Simulation summary

crystal & method & remark & standard deviation among samples of the activation energy of the defect diffusivity D, charge +1, 100 to 400 °C [eV] \\
\hline
interstitial H in amorphous In-Ga oxide (In:Ga = 1:2) & r2SCAN + transition-state theory & a learned potential made the glass; the activation energy is too high, to judge by measurements & 0.14 \\
interstitial H in amorphous In2O3 (in cells of 150 atoms) & HSE06 + transition-state theory with r2SCAN prefactors & a learned potential made the glass; the activation energy is too high, to judge by measurements on In-Ga-Zn oxides & 0.14 \\
interstitial H in amorphous In-Ga-Mg oxide (In:Ga:Mg = 1:1:1) & HISS + transition-state theory with r2SCAN prefactors & a learned potential made the glass; the activation energy is too high, to judge by measurements on In-Ga-Zn oxides & 0.35 \\
H interstitial in amorphous InGaZnO$_{4}$ (cooling rate 270 K/ps) & HSE06 + transition-state theory with r2SCAN prefactors & a learned potential made the glass; the activation energy is too high, to judge by measurements & 0.24 \\